First-principles data

Ge₂ZrTiO₆ in P4mm was studied in mBJ, where its calculated Eg^dir equals 3.204 eV.

CaMg₂Bi₂ in P3̄m1 was studied in HSE06@PBE, where its calculated Eg^dir equals 1.161 eV.

Within HSE06@PBE, ZrGe₂SiO₈ in C2 ((001)-plane biaxial strain: -3%) is found to have a calculated Eg^dir of 6.312 eV.

brookite (TiO₂) was studied in TPSS, where its calculated Eg^dir equals 2.429 eV. In the lab, TiO2 (Pbca) shows a band gap of 3.23 eV (brookite).